DFT results

r2SCAN+rVV10 run on Co8 Fe1 (I4/mmm) finished: shear modulus = 86 GPa, Young's modulus E = 227 GPa
r2SCAN+rVV10 run on In4As3Te (I-42m) finished: shear modulus = 9 GPa, Young's modulus E = 26 GPa
r²SCAN run on Al1 Mg1 Pd1 (P63/mmc) finished: shear modulus = 42 GPa, Young's modulus E = 111 GPa
r2SCAN+U run on B16 Co7 Mg1 O32 (C2) finished: shear modulus = 105 GPa, Young's modulus E = 265 GPa
r²SCAN run on La3MoSi6O18 (P3) finished: shear modulus = 35 GPa, Young's modulus E = 91 GPa
r2SCAN+rVV10 run on As1 B1 Ca3 O3 (P63/mmc) finished: shear modulus = 50 GPa, Young's modulus E = 122 GPa
r2SCAN+rVV10 run on Bi1 In1 Sr1 (Pnma) finished: shear modulus = 13 GPa, Young's modulus E = 34 GPa
r²SCAN run on lanthanum(III) tungstate (Pbcn) finished: shear modulus = 10 GPa, Young's modulus E = 28 GPa
r2SCAN+rVV10 run on Bi1 Te5 Y5 (C2/m) finished: shear modulus = 33 GPa, Young's modulus E = 81 GPa
r²SCAN run on Hf3 Si2 (P4/mbm) finished: shear modulus = 105 GPa, Young's modulus E = 256 GPa
r²SCAN run on Ag2 Pd5 Sn1 (I4/mmm) finished: shear modulus = 49 GPa, Young's modulus E = 132 GPa
r²SCAN run on LaNiAg (Pnma) finished: shear modulus = 24 GPa, Young's modulus E = 64 GPa